DFT results

Q: What does PET-MAD-S 1.6 (machine-learned potential) give for Sn$_{2}$GeSe$_{3}$ (C2/c)?
A: The maximum zone-centre phonon frequency ω$_{max}$ of the modelled cell is 155.5 cm-1 and the ΔE relative to the Immm configuration is -4.145 meV/atom.

Task: estimate the r2SCAN+D3(BJ) result for Sc$_{2}$STe$_{2}$ (Cm).
Answer: calculated minimum direct band gap 0.352 eV

Q: What does DFT-PBEsol give for C6H28N6S6Ge2 (P-1)?
A: The ρ is 1.734 g/cm3, the mean nearest-neighbour distance is 1.265 Å, the lattice parameter along the a axis is 8.669 Å, the length of lattice vector b is 10.50 Å, the lattice parameter c is 11.97 Å and the ⟨d$_{NN}$⟩ (Ge site, 4-fold coordination) is 2.233 Å.

Q: What does r2SCAN0 give for In$_{2}$Ga$_{4}$Te$_{5}$Se (Cm) ((010) in-plane biaxial strain of +3%)?
A: The calculated band gap is 2.4 eV.

Q: What does DFT-r2SCAN give for Mn$_{2}$SeTe (Pmmn) (remark: not the ground state)?
A: The longest Mn–neighbour distance in the first coordination sphere is 2.962 Å.

Q: What does DFT-PBEsol give for Mg2HfBiO6 (R3, rhombohedral) (biaxial ε∥ = +2.4%, (0001) plane)?
A: The atomic volume is 12 Å3/atom.

Q: What does DFT-PBEsol give for UPtP$_{2}$ (P4/nmm)?
A: The ρ is 12.51 g/cm3, the mean nearest-neighbour distance is 2.674 Å, the lattice parameter along the a axis is 3.811 Å, the lattice parameter c is 9.049 Å and the ⟨d$_{NN}$⟩ (Pt site, 4-fold coordination) is 2.610 Å.

Q: What does DFT-HSE06 give for nickel(II) selenite (Pnma) (biaxially strained by -4.5% in the (001) plane, cell otherwise fixed) (remark: not the ground state)?
A: The mean nearest-neighbour distance is 1.770 Å, the shortest bond length from O to its first coordination sphere is 1.703 Å and the longest O–neighbour distance in the first coordination sphere is 1.716 Å.